Simulation summary

According to r2SCAN meta-GGA, trigonal Mg₃Ni₂Rh in P-3m1, trigonal has a mean Bader atomic volume of magnesium of 5.2 Å3, a mean Bader atomic volume of nickel of 20.8 Å3 and a mean Bader atomic volume of rhodium of 26.6 Å3.
At the r2SCAN meta-GGA level, tetragonal ThIr₂Zn₂ in P4/mmm, tetragonal shows a mean Bader charge on thorium atoms of 1.96 e, a mean Bader charge on iridium atoms of -1.28 e and a mean Bader charge on zinc atoms of 0.30 e.
At the r2SCAN meta-GGA level, monoclinic Ba₃Cu₂Ga₃ in C2/m, monoclinic shows a bulk modulus B0 of 33 GPa.
At the r2SCAN meta-GGA level, monoclinic Mg(BF₄)F in C2/c, monoclinic shows a valence-band hole effective mass at an angle of 3° to the reciprocal axis a* of 24 m_e and a hole effective mass at 3 degrees from the crystallographic c direction of 40 m_e.
At the r2SCAN+U level, orthorhombic Cu₃FeO₆ in Cmmm, orthorhombic shows a hole eff. mass (c direction) of 1.6 m_e, a mh* along a of 1.8 m_e and a hole effective mass along [010] of 2.2 m_e.
At the r2SCAN + SOC level, tetragonal CsAgMgTe₂ in I-4m2, tetragonal shows a spin-orbit splitting energy Δ0 of the valence band of 0.62 eV, a magnitude of the valence-band spin splitting of 0.00 meV and an energy separation of the spin-split conduction bands of 0.00 meV.
According to r2SCAN meta-GGA, orthorhombic Hf₄O in Fdd2, orthorhombic has a stiffness matrix element C44 of 81.3 GPa, a stiffness matrix element C55 of 90.3 GPa and a stiffness matrix element C66 of 91.3 GPa.
According to r2SCAN meta-GGA, orthorhombic CuGa₂O(SeO₃)₃ in Pmna, orthorhombic has a mh* along a of 1.5 m_e.
At the r2SCAN meta-GGA level, monoclinic Ca₂AuZn in P2₁/m, monoclinic shows a stiffness matrix element C44 of 22.7 GPa, a stiffness matrix element C55 of 14.3 GPa, a stiffness matrix element C66 of 20.2 GPa, a stiffness matrix element C15 of 1.2 GPa, a stiffness matrix element C25 of -0.4 GPa and a stiffness matrix element C35 of 4.1 GPa.
According to r2SCAN meta-GGA, rhombohedral BiScO₃ in R3m, rhombohedral has a ΔEf of -2.52 eV/atom.
At the r2SCAN meta-GGA level, triclinic PbCuAsO₄ in P-1, triclinic shows a shear modulus G of 17.9 GPa, a Young modulus of 45.3 GPa, a Poisson's ratio σ of 0.26, a crystal density of 6.34 g/cm3, a B of 24.0 GPa and an elastic anisotropy (universal index) of 3.7.
At the r2SCAN meta-GGA level, orthorhombic ordered Ba₀.₅Sr₀.₅Si₂ in Pnma, orthorhombic shows a magnitude of the Sr quadrupole coupling constant of 14.9 MHz and a max. NQR freq. (Sr) of 2.44 MHz.